Simulation summary

Compound	Space group	System	Method	Remark	Result
cubic NTi	Fm-3m	V_N–Ar complex, Ar next to 6 Ti and 12 N	r²SCAN	not checked against measurements; the small cell strains the interstitial, raising its energy	binding energy Eb between the vacancy and the Ar interstitial (zero-point vibrations omitted, positive if binding is favourable) 6.62 eV; binding energy Eb between the vacancy and the Ar interstitial (zero-point vibrations included, positive if binding is favourable) 6.63 eV
CuAl2	I4/mcm	Ar trapped at a vacancy of Al, Ar next to 11 Al and 4 Cu	RPBE on rescaled r2SCAN geometries	not checked against measurements; the small cell strains the interstitial, raising its energy	binding energy Eb between the vacancy and the Ar interstitial (zero-point vibrations omitted, positive if binding is favourable) 2.39 eV; Eb(Ar–vacancy) for interstitial Ar (positive = bound, incl. r²SCAN ZPE) 2.38 eV
NiAl	Pm-3m	Ar trapped at a vacancy of Ni, Ar next to 8 Al and 6 Ni	PBEsol on rescaled r2SCAN geometries	not checked against measurements; the small cell strains the interstitial, raising its energy	binding energy Eb between the vacancy and the Ar interstitial (zero-point vibrations omitted, positive if binding is favourable) 4.25 eV; Eb(Ar–vacancy) for interstitial Ar (positive = bound, incl. r²SCAN ZPE) 4.26 eV
cubic Al₃Sc	Pm-3m	V_Al–Ar complex, Ar next to 4 Sc and 8 Al	PBEsol on rescaled r2SCAN geometries	not checked against measurements; the small cell strains the interstitial, raising its energy	binding energy Eb between the vacancy and the Ar interstitial (zero-point vibrations omitted, positive if binding is favourable) 3.99 eV; Eb(Ar–vacancy) for interstitial Ar (positive = bound, incl. r²SCAN ZPE) 3.99 eV